Computed values

Compound & Symmetry & Case & experimental value & Method & Remark & Result \\
\hline
SnO2 & Pbca & - & SnO2 (cassiterite, P42/mnm): bulk modulus 200 GPa (isothermal) & SevenNet-0 (machine-learned potential) & - & bulk modulus B_0 149 GPa \\
Nb6Mo & R-3 & - & - & LDA & - & density of states within about 0.2 eV of the Fermi energy 1.221 states/eV per atom \\
TlVS2O8 & C2/m & - & - & r²SCAN & - & heat of formation -1.8 eV atom⁻¹ \\
Zr6IrSb2 & P-62m & (0001) plane strained biaxially by +2.4% & - & MACE-MPA-0 (machine-learned potential) & - & cell volume per atom 22 Å³ per atom \\
Au2CdGeTe4 & Amm2 & - & - & PBEsol & - & density of states within about 0.4 eV of the Fermi energy 0.412 states/eV per atom; relative energy E_rel (reference: I-42m ordering) 35.07 meV atom⁻¹ \\
CdSn2S3 & I4/mmm & - & - & MACE-MPA-0 (machine-learned potential) & without LO-TO splitting & highest-frequency Γ mode without LO–TO splitting 247 cm^-1 \\
La4RuNi3 & Pmm2 & - & - & HSE06 & doubtful: it relaxed to a cell whose proportions differ from the given one's by over 8% & calculated E_gap 0.0 eV \\
Pt3HgIn2 & P4/mmm & (001) plane strained biaxially by +4.5% & - & PET-OMAD-S (machine-learned potential) & - & E_strained − E_unstrained 3.874 meV atom⁻¹; mean biaxial stress (tension positive) 0.443 GPa \\